Computed values

Cd2Sc3Ta3 (No. 115)
functional: GGA-PBE
V/N: 20.2 Å³ per atom

Co2RhRu (No. 156), +0.75% (0001) biaxial strain
functional: GGA-PBEsol
magnetic moment per atom: 0.75 Bohr magnetons per atom

CoFeTe2 (No. 44), +2.4% (001) biaxial strain
functional: GGA-PBEsol
magnetic moment per atom: 0.39 Bohr magnetons per atom

SSe7Ta3W (No. 156)
functional: rev-vdW-DF2
V/N: 21.4 Å³ per atom

PPbS3, isolated sheet
functional: LAK
electron affinity (EA): 3.88 eV

BiCoPbPd (No. 38)
functional: GGA-PBE
formation energy: 0.09 eV atom⁻¹

Cd4S3Se (No. 156)
functional: r²SCAN
unit cell dimension a: 4.207 Å
length of lattice vector c: 13.69 Å
calculated density: 4.944 g/cc
mean nearest-neighbor separation: 2.560 Å

SnPbGe2 (P-4m2), +0.75% uniaxial strain along [100]
functional: LDA
calculated band gap E_g: 0.00 eV

HfPtS4, sheet, +0.5% biaxial strain in its plane
functional: GGA-PBEsol
calculated lowest direct bandgap: 1.108 eV

Al2AsGa2N3 (No. 8), +0.75% uniaxial deformation along [001]
functional: r²SCAN
calculated band gap E_g: 0.00 eV

GaInN4ScY (No. 10)
functional: r²SCAN
calculated band gap E_g: 0.55 eV

AgInCl4 (C2/m), -0.75% biaxial strain in the (100) plane
functional: LDA
calculated band gap E_g: 1.58 eV